{"compound": "the transition state of the gas-phase ligand exchange BBr3 + BH3 → BHBr2 + BH2Br", "system": "singlet path, step 1 of 2", "method": "ωB97X-D3(BJ)", "absolute value of the imaginary frequency [cm⁻¹]": 173, "overall charge on the first reactant's atoms by Hirshfeld (stockholder) partitioning [e]": 0.17}